crystal & space group & system & theory & remark & result \\
\hline
amorphous ZrO2 on amorphous Al2O3 & - & Zr atom (bonded to 7 O at 2.03 to 2.60 Å; 2.4 Å from the defect's centre; 3.9 Å into the amorphous ZrO2 from the interface) at an O vacancy (charge 0; 4.1 Å into the amorphous ZrO2 from the interface) in a stack & HSE06 ΔSCF & atoms' shifts narrowly missed their lab check; one small model of the interface; includes a wider rearrangement of the stack & Zr 3d binding energy shift relative to the average inside the defect-free amorphous ZrO$_{2}$ -1.66 eV \\
monoclinic zirconium dioxide & P2$_{1}$/c & niobium-vacancy pair ($\mathrm{Nb_{Zr}}$–$\mathrm{V_{O}}$), charge +1, on the O site with 3 Zr at 2.05 to 2.16 Å, atom: Zr with 6 O at 2.03 to 2.27 Å, 2.1 Å from the defect & r2SCAN ΔSCF & such values missed their lab check, which had only other elements & Zr 3d XPS chemical shift relative to the defect-free host -0.55 eV; Zr 3d initial-state CLS vs. defect-free bulk 0.08 eV; final-state contribution to the Zr 3d core-level shift relative to the perfect crystal -0.63 eV \\
orthorhombic Hf0.5Zr0.5O2(100) on amorphous SiO2 & - & Zr atom (bonded to 6 O at 2.07 to 2.33 Å; 2.1 Å from the defect's centre; 4.0 Å into the orthorhombic Hf0.5Zr0.5O2 from the interface) at an O vacancy (charge 0; 4.5 Å into the orthorhombic Hf0.5Zr0.5O2 from the interface) in a stack & r2SCAN ΔSCF on HSE06 geometries & atoms' shifts narrowly missed their lab check; one small model of the interface; the alloy is an ordered stand-in & Zr 3d CLS vs. the same atom with the defect absent -1.03 eV \\
hexagonal lanthana & - & strontium-zirconium pair ($\mathrm{Sr_{La}}$–$\mathrm{Zr_{La}}$), charge 0, atom: Zr with 5 O at 2.04 to 2.20 Å, part of the defect & r2SCAN ΔSCF & such values missed their lab check, which had only other elements & Zr 3d core-level binding energy shift relative to substitutional Zr on the La site in charge state +1 -0.24 eV; initial-state Zr 3d binding-energy shift with respect to the Zr_La defect with charge +1 -0.31 eV; final-state contribution to the Zr 3d core-level shift relative to Zr on the La site in charge state +1 0.07 eV \\